formula  case  method  remark  result
pristine Co(0001)  surface Co atom (bonded to 9 Co, and to N of the adsorbate; 0.2 Å above the adsorbate-free surface's top heavy atom; one of 2 alike) beside the adsorbed product of the step SiH3(NiPr2) → SiH3* + NiPr2*, areal coverage of 1.19 per square nanometer  PBEsol ΔSCF on r²SCAN+rVV10 geometries  its lab check passed, but had no case like this; the product may have lower forms; about the mean of a spin-split line  ΔBE(Co 2p3/2) vs. the substrate peak -0.09 eV
bare Mo(110)  Co atom (bonded to 3 C and N, and to 3 Mo of the surface) of intact adsorbed Co(CO)3(NO), coverage 0.89 per nm²  RPBE ΔSCF on r²SCAN+rVV10 geometries  not checked against measurements; less sure for a transition metal in a compound  Co 2p3/2 CLS after adding the surface's pre-adsorption work function (ref. Co bonded to N and 3 C in Co(CO)3(NO) gas) -3.87 eV
bare monoclinic-phase HfO2 (-111) substrate  Co atom (bonded to 5 C and Co; one of 2 alike) of intact adsorbed dicobalt hexacarbonyl tert-butylacetylene, areal coverage of 0.76 per square nanometer  HSE06 ΔSCF on r²SCAN+rVV10 geometries  not checked against measurements; at best metastable, as a reacted form is lower; less sure for a transition metal in a compound  core-level Co 2p3/2 binding-energy shift (relative to Co bonded to 5 C and Co in gaseous CCTBA) -0.99 eV